La2CNIBr, two-dimensional crystal
functional: DFT-PBEsol
DOS within ~0.2 eV of EF: 0.241 states/eV per atom

TiSi4C5 in R3m, 4 GPa
functional: DFT (LDA)
cell volume per atom: 10.5 Å³ per atom

NbSi3C4 in P3m1
functional: rev-vdW-DF2
cell volume per atom: 11.4 Å³ per atom

HgInGaTe4 in Ama2
functional: PET-MAD-S 1.6+D3(BJ) (machine-learned potential)
Voigt–Reuss–Hill shear modulus: 14.59 GPa
Young's modulus (Voigt–Reuss–Hill average): 37.56 GPa
maximum zone-centre vibrational frequency of the computational cell: 206.9 cm-1
relative energy vs. I-4 ordering: 33.01 meV/atom

HfWMo2N4 in P3m1, 5 GPa
functional: DFT-PBEsol
DOS within ~0.2 eV of EF: 0.350 states/eV per atom

LiPt6Zn in P4/mmm
functional: DFT-PBEsol
unit-cell edge length a: 3.849 Å
lattice parameter c: 7.693 Å
D_calc: 18.11 g/cm³
⟨dNN⟩: 2.712 Å

WS3 in P6/mmm
functional: PET-OMAD-S (machine-learned potential)
cell volume per atom: 27.0 Å³ per atom

SnSiO4 in P2_1
functional: DFT (LDA)
remark: doubtful: it includes the strain energy of another functional's geometry
ΔEf: -2.28 eV per atom

SnS2 in I-42d
functional: optB88-vdW
remark: doubtful: it includes the strain energy of another functional's geometry
ΔE relative to P63mc: 93.70 meV/atom

HfSiZr2O8 in I-42m
functional: MACE-MPA-0 (machine-learned potential)
incompressibility: 215 GPa

MgZn2Se3 in Imm2
functional: MACE-MPA-0 (machine-learned potential)
remark: without LO-TO splitting
ω_max(Γ): 270 cm-1

BaMgPCl in P4/nmm
functional: DFT-PBEsol
calculated bandgap energy: 0.00 eV

Ta3SbO10 in Pmm2
functional: DFT-PBE
electron effective mass: 0.60 m₀

LaAgAl3 in I4mm
functional: DFT-PBE
ΔEf: -0.45 eV per atom

Pt3SSe3Te2 in P3m1
functional: DFT-r2SCAN
remark: doubtful
DOS within ~0.2 eV of EF: 0.259 states/eV per atom

TiSeTe in R3m, on the lattice of MoSeTe
functional: rev-vdW-DF2
DOS within ~0.2 eV of EF: 0.807 states/eV per atom
mean Fermi velocity ⟨vF⟩: 2.553 10⁵ m/s

Gd2Rh3Si5 in Ibam
functional: PBE+U
calculated band gap on the k-point mesh, which may exceed the true gap (0 if below 0.1 eV): 0.00 eV

rhombohedral LaAlO3 in R-3c, at 3 GPa
functional: DFT-PBEsol
volumetric change: -1.469 %

Cs2Au2I3Cl3 in Fmm2, uniaxially strained by +1.2% along [001]
functional: DFT-PBE
energy relative to the unstrained structure: 0.256 meV/atom
uniaxial tensile stress (negative in compression): 0.182 GPa

MgSiNSb in P3m1, uniaxially strained by +1% along [0001]
functional: SevenNet-0+D3(BJ) (machine-learned potential)
remark: doubtful: it relaxed to a cell whose proportions differ from the given one's by over 8%; without LO-TO splitting
ω_max(Γ): 825 cm-1

Ni in Fm-3m
functional: DFT-r2SCAN
incompressibility: 220 GPa
observed: bulk modulus = 186 GPa (300 K)

NbPt2S2Te4 in P3m1
functional: DFT (LDA)
DOS within ~0.2 eV of EF: 0.572 states/eV per atom

beta-TeO3
functional: DFT-PBE
remark: without LO-TO splitting
ω_max(Γ): 764 cm-1

HfTiS4 in Cmmm, with the lattice vectors of HfTiSe4
functional: TPSS
calculated minimum direct energy gap: 0.344 eV